Computed values

Calculations on Ti5NbIr6 (Immm) with r2SCAN meta-GGA yield an E_form of -0.93 eV per atom.
With r2SCAN meta-GGA, we obtain for trigonal Mo2 Nb4 W3 (P-3m1, No. 164) an E_form of -0.09 eV per atom.
With MACE-MPA-0 (machine-learned potential), we obtain for monoclinic Cu1 Ni2 S6 (C2/m, No. 12) (remark: doubtful: it includes the strain energy of another functional's geometry) an E_form of -0.13 eV per atom.
With r2SCAN-L, we obtain for RhPdIn2 (Fm-3m) an E_form of -0.46 eV per atom.
With HSE06 hybrid DFT, we obtain for tetragonal Li4 S4 Zr1 (I-42m, No. 121) an E_form of -1.45 eV per atom.
With HSE06 hybrid DFT, we obtain for monoclinic Ge2 H6 K1 Rb1 (Pm, No. 6) an E_form of -0.14 eV per atom.
With r2SCAN meta-GGA, we obtain for monoclinic Cd1 S1 Sn1 Te1 (P2_1/m, No. 11) an E_form of -0.40 eV per atom.
Calculations on rhombohedral C3 N2 V1 Zr4 (R-3m, No. 166) with r2SCAN meta-GGA yield an E_form of -1.35 eV per atom.
With DFT (PBEsol), we obtain for hexagonal Ce1 Sn1 (P6_3/mmc, No. 194) an E_form of -0.24 eV per atom.
Calculations on tetragonal Ag1 La5 Se8 (I-4, No. 82) with BEEF-vdW yield an E_form of -1.85 eV per atom.
Calculations on hexagonal Ir6 Ta1 W1 (P-6m2, No. 187) with DFT (PBEsol) yield an E_form of -0.53 eV per atom.
With MACE-MPA-0 (machine-learned potential), we obtain for orthorhombic Co3 Fe2 Ni1 Pt2 (Pmm2, No. 25) an E_form of -0.04 eV per atom.
Calculations on triclinic Nb7 Ta4 (P-1, No. 2) with r2SCAN meta-GGA yield an E_form of 0.00 eV per atom.
With DFT (PBEsol), we obtain for rhombohedral Ca2 Cu1 Rh3 (R-3m, No. 166) an E_form of -0.34 eV per atom.
With HSE06 hybrid DFT, we obtain for Cu2Ga2STe3 (Pc) (P1 order with 42% unlike pairs) an E_form of -0.46 eV per atom.
With PET-OMat-S (machine-learned potential), we obtain for trigonal Pt1 S6 Se2 Ti3 (P3m1, No. 156) (remark: doubtful: it includes the strain energy of another functional's geometry) an E_form of -1.01 eV per atom.
With LDA+SOC, we obtain for orthorhombic Ca1 Lu3 Se4 (Cmmm, No. 65) (remark: doubtful: it includes the strain energy of another functional's geometry) an E_form of -1.77 eV per atom.
Calculations on tetragonal Ag2 F8 Mg1 (I422, No. 97) with PET-MAD-S 1.6 (machine-learned potential) yield an E_form of -1.86 eV per atom.
With r2SCAN meta-GGA, we obtain for Ba4SiBr4 (C2/m) (remark: doubtful: it includes the strain energy of another functional's geometry) an E_form of -1.93 eV per atom.
Calculations on hexagonal Lu1 N2 Ta1 (P6_3/mmc, No. 194) with HSE06 hybrid DFT (remark: doubtful: it includes the strain energy of another functional's geometry) yield an E_form of -1.64 eV per atom.
With SCAN+rVV10, we obtain for monoclinic Hg3 Se5 Te1 Zn3 (C2/m, No. 12) (remark: doubtful: it includes the strain energy of another functional's geometry) an E_form of -0.18 eV per atom.
With RPA@r2SCAN, we obtain for tetragonal Ge1 Hf1 Ni1 (P4/nmm, No. 129) an E_form of -0.68 eV per atom.
With r2SCAN meta-GGA, we obtain for rhombohedral Bi1 O6 Sb1 Sr2 (R-3, No. 148) an E_form of -2.28 eV per atom.
Calculations on monoclinic Co6 Hf4 Li1 Mg3 (Pm, No. 6) with vdW-DF2 yield an E_form of -0.18 eV per atom.